First-principles data

According to DFT (PBEsol), the (11-20) surface of Hg5S3Se2 (R3m) (4.2 Å film) has a valence band maximum below the vacuum level of 5.39 eV. At the r2SCAN meta-GGA level, nitrogen replacing oxygen (N(O)) (site 1 of 4) in HfZrSi2O8 (#115) (with 12.5% nitrogen) shows a total spin magnetic moment of the cell of 0.999 μ_B. According to DFT (PBE), ScInGeSiO7 (#1) (remark: doubtful: it includes the strain energy of another functional's geometry) has a formation energy of -2.38 eV per atom. According to r2SCAN meta-GGA, OsFeSb3As (#6) has a density of states within about 0.4 eV of the Fermi energy of 0.261 states/eV per atom. According to DFT (PBEsol), an ultrathin sheet of Ta3Te4S2 has a WF of 4.48 eV. According to PBE0@PBE, a neutral Ga-on-Al antisite (site 1 of 3) in YGa2Al3N6 (Cm) (36-atom cell) has a theoretical widest DOS gap near the Fermi level EF of 4.195 eV and a theoretical occupied-unoccupied gap of 4.195 eV. According to PBE+D3(BJ), an ultrathin sheet of 1T-PtSSe (number of layers: 2) (remark: doubtful) has a valence band maximum below the vacuum level of 5.70 eV. Measurements on TlI (Cmcm) find a formation enthalpy of -123.8 kJ/mol, or -0.6416 eV/atom (298 K). According to PET-MAD-S 1.6 (machine-learned potential), rock-salt thallium iodide has a formation energy of -0.89 eV per atom. At the MACE-MPA-0 (machine-learned potential) level, the aluminum indium gallium arsenide Al3InGa2As6 (#1) shows a cell volume per atom of 24.4 Å^3/atom. According to PET-OMat-S+D3(BJ) (machine-learned potential), a (11-20)-oriented surface of Ca2NI (#166) (5.6 Å thick film) has a surface energy γ of 0.88 J/m². According to r2SCAN meta-GGA, a (0 1 0)-oriented surface of copper aluminum indium oxide Cu3AlIn2O6 (#12) (9.5 Å thick film) has a valence band maximum below the vacuum level of 4.09 eV. According to r2SCAN+D3(BJ), an ultrathin sheet of W2SSe2Te (#8) (number of layers: 2) has a cleavage energy of 0.49 J/m². According to DFT (PBEsol), Br substituting for S in CdZnSSe (R3m) (25% Br) has a unit-cell parameter a of 4.088 Å, a unit-cell parameter c of 20.42 Å, a ⟨d⟩ from the doped site to its 4 NNs of 2.754 Å and a lattice volume change on a per-atom basis of 4.779 %. At the HSE06 hybrid DFT level, a (0 1 0)-oriented surface of hafnium titanate (HfTiO4) (#7) (14.2 Å thick film) shows a theoretical minimum direct band gap of 4.334 eV. According to SevenNet-l3i5 (machine-learned potential), a (11-20)-oriented surface of intermetallic MnCo (#187) (8.5 Å thick film) has a surface energy γ of 3.00 J/m². According to PET-MAD-S 1.6 (machine-learned potential), a (1 1 0)-oriented surface of sodium bismuthide (Na3Bi) (#225) (16.1 Å thick film) has a surface energy γ of 0.36 J/m².